Simulation summary

| Crystal | Case | Theory | Remark | Number of free electrons per dopant atom |
|---|---|---|---|---|
| In2O3 in the Ia-3 structure with 3.12% substitution of In by Ta (9.5×10²⁰ cm⁻³) | r2SCAN cell dimensions of the dopant-free crystal, periodic neutral dopants on 6-coordinate sites with O ligands, local point group 2, spin-orbit effects excluded | LAK on r²SCAN geometries | not checked against measurements; another form is close in energy, and other methods may prefer it | 2 |